compound	space group	case	theory	result	measured
In₄YSr	I4̄m2	-	HSE06	lowest q = 0 optical phonon frequency ν_opt (minus sign if imaginary) -39.89 cm⁻¹	-
ScAlN2	P-4m2	+1% biaxial strain in the (001) plane	r2SCAN	lowest q = 0 optical phonon frequency ν_opt (minus sign if imaginary) 286.9 cm⁻¹; direction-averaged lattice contribution to the thermal conductivity at room temperature 88.30 W/(m·K); in-plane (⊥ c) lattice thermal conductivity at room temperature 100.5 W/(m·K); c-axis phonon thermal conductivity κ_ph at room temperature 63.93 W/(m·K); orientation-averaged phonon thermal conductivity at room temperature for isotopically pure material 88.36 W/(m·K)	-
HgCdSeTe	Pm	+1.6% [001] uniaxial strain	N12	lowest q = 0 optical phonon frequency ν_opt (minus sign if imaginary) 24.24 cm⁻¹	-
8H-ZnS	-	-3.6% equibiaxial strain in (101̄0)	PBEsol	lowest q = 0 optical phonon frequency ν_opt (minus sign if imaginary) 30.41 cm⁻¹	-
Co₇Ti	Fm3̄m	-	PBEsol	lowest q = 0 optical phonon frequency ν_opt (minus sign if imaginary) 115.0 cm⁻¹	-
Al₃GaAsSb₃	Amm2	at 4 GPa	HSE06	lowest q = 0 optical phonon frequency ν_opt (minus sign if imaginary) 44.39 cm⁻¹	-
AlB2-type ZrB₂	P6/mmm	shear strain of +2.25% between the [112̄0] and [11̄00] directions	HSE06	lowest q = 0 optical phonon frequency ν_opt (minus sign if imaginary) 460.0 cm⁻¹	-
Zn₂Mo₂C	P6₃/mmc	-	PET-OMAD-S (machine-learned potential)	lowest q = 0 optical phonon frequency ν_opt (minus sign if imaginary) -49.31 cm⁻¹	-
NaMoCl6	R-3	+3% uniaxial strain along [0001]	PET-OMat-S (machine-learned potential)	lowest q = 0 optical phonon frequency ν_opt (minus sign if imaginary) 47.11 cm⁻¹	-
GaPt₂Hf	P6₃/mmc	-0.75% equibiaxial strain in (112̄0)	HSE06	lowest q = 0 optical phonon frequency ν_opt (minus sign if imaginary) 62.63 cm⁻¹	-
B8 AlAs	-	+1% [0001] uniaxial strain	PET-OMat-S (machine-learned potential)	lowest q = 0 optical phonon frequency ν_opt (minus sign if imaginary) 136.6 cm⁻¹	-
rhombohedral TiBaO₃	-	+0.8% equibiaxial strain in (112̄0)	r2SCAN	lowest q = 0 optical phonon frequency ν_opt (minus sign if imaginary) 162.1 cm⁻¹; orientationally averaged electronic relative permittivity ε_r,∞ 5.151; directionally averaged long-wavelength refractive index 2.269	unstrained TiBaO3 (P4mm): electronic permittivity = 5.76 (approximate, square of visible refractive index 2.4); unstrained TiBaO3 (perovskite): refractive index = 2.4 (optical)